First-principles data

Task: estimate the a fit to the RPA's screening (on r2SCAN's bands) result for IrPS in Pca21.
Answer: range-separation parameter 1.45 Å⁻¹

Task: estimate the a fit to the RPA's screening (on r2SCAN's bands) result for CsK2Sb in Fm-3m.
Answer: range-separation parameter 1.08 Å⁻¹

Q: What does a fit to the RPA's screening (on r2SCAN's bands) give for Cs4TlBr5 in #166?
A: The range-separation parameter is 1.20 Å⁻¹.

Q: What does a fit to the RPA's screening (on r2SCAN's bands) give for Cs2GeP2 in #72?
A: The range-separation parameter is 1.13 Å⁻¹.